{"formula": "Sb2SeTe2", "case": "sheet, +1.5% biaxial strain in its plane", "xc": "PBEsol", "energy difference ΔE with respect to the unstrained lattice [meV per atom]": 3.275, "average in-plane stress (tensile positive) [N/m]": 1.175}
{"formula": "NbMnSi", "sg": "P6̄2m, hexagonal", "case": "biaxially strained by +3% in the (0001) plane, cell otherwise fixed", "xc": "PBEsol", "density of electronic states g(E) within roughly 0.2 eV on either side of the Fermi level [states/eV per atom]": 0.791, "spin polarisation near the Fermi level [%]": 48.57, "maximum site-projected spin moment [μ_B]": 0.763, "energy difference ΔE with respect to the unstrained lattice [meV per atom]": 35.34, "average in-plane stress (σxx + σyy)/2 (tensile > 0) [GPa]": 13.34}
{"formula": "SrEu₃O₄", "sg": "Pm3̄m, cubic", "xc": "PBEsol", "remark": "doubtful", "density of electronic states g(E) within roughly 0.2 eV on either side of the Fermi level [states/eV per atom]": 0.589, "spin polarisation near the Fermi level [%]": 84.10}
{"formula": "Li6CdCl8", "sg": "Fm-3m", "xc": "HSE06@PBE", "computed lowest direct band-gap energy E_dir [eV]": 5.512}
{"formula": "cubic CaTiO₃", "xc": "LDA", "CBM effective mass [m0]": 0.50}
{"formula": "CdSnS₃", "sg": "R3̄, rhombohedral", "xc": "LDA", "ΔEf [eV atom⁻¹]": -0.5}
{"formula": "W3MoCrN5", "sg": "P3m1", "case": "+1% uniaxial strain along [0001]", "xc": "PBEsol", "lattice parameter a [angstrom]": 2.816, "lattice constant c [angstrom]": 14.16, "density [g cm⁻³]": 13.14, "mean nearest-neighbour distance [angstrom]": 2.138, "minimum first-shell distance around W [angstrom]": 2.135, "longest W–X distance (X = first-shell neighbor) [angstrom]": 2.208}
{"formula": "Ca₂InNiO₅", "sg": "Ima2, orthorhombic", "xc": "PBE+U", "ΔEf [eV atom⁻¹]": -2.3}
{"formula": "CsCl-type TiAu", "xc": "AM05", "computed E_gap [eV]": 0.0}
{"formula": "rhombohedral InSe", "case": "ε = +1.6% along [112̄0], all other strain components zero", "xc": "HSE06+D3(BJ)-ATM", "computed lowest direct band-gap energy E_dir [eV]": 0.879, "observed": "unstrained InSe (rhombohedral, R3m): smallest direct gap = 1.35 eV"}
{"formula": "Si3Ge3N8", "sg": "Cc", "case": "+5.4% shear strain between [001] and [010]", "xc": "r2SCAN+rVV10", "CBM effective mass [m0]": 0.38}
{"formula": "fcc Ni", "xc": "LDA", "density of electronic states g(E) within roughly 0.2 eV on either side of the Fermi level [states/eV per atom]": 1.603, "⟨vF⟩ [10⁵ m/s]": 2.949, "spin polarisation near the Fermi level [%]": -79.20, "maximum site-projected spin moment [μ_B]": 0.638, "observed": "ordered moment = 0.6 μB (fcc, for Ni, 0 K, neutron diffraction)"}